DFT results

Compound; Space group; Case; Theory; E_f [eV]
PdF₅; C2/c; neutral fluorine vacancy defect (site 3 of 3), 36-atom cell, Pd-rich; rVV10; 0.04